First-principles data

Within PBEsol on r2SCAN geometries, a substitutional silicon impurity at the titanium site in intermetallic RuTi (Pm-3m) (element-rich limits at μi = μi(pure element) or where a vacancy formation energy reaches zero, other compounds neglected) (remark: not checked against measurements) is found to have a solution energy (Ru-rich, Si from bulk Si) of -1.91 eV and a solution energy (Ti-rich, Si from bulk Si) of -0.40 eV.